Simulation summary

1. heavily silicon-doped InAlP$_2$ (P-4m2) with 12.5% aluminum-site substitution (1.4×10²¹ cm⁻³), atomically ordered alloy, neutral dopants on a regular lattice, r2SCAN cell of the dopant-free crystal, SOC off: LAK on r²SCAN geometries (remark: not checked against measurements) share of the conduction band edge on Si 5.9 %, spin splitting of the conduction band edge (minority minus majority) 0.011 eV